When the reaction MoO(C2H5)F3* → MoO(C2H4)F3* + H* on Mo(110) is calculated with rev-vdW-DF2 (remark: this method missed its lab check), the activation barrier from the adsorbed reactant is 0.67 eV.